First-principles data

When Pb at the Σ9 (221)[1-10] symmetric tilt grain boundary in fcc Al (substituting on the most open Al site, one solute atom per 0.96 nm²) is calculated with r2SCAN (remark: this method missed its lab check), the segregation energy relative to a substitutional site in bulk Al (negative = favorable segregation) is -0.76 eV.